Rb3NI [#2] by r²SCAN+rVV10 => magnetization 0.028 T, spin polarization ratio at the Fermi level 46 %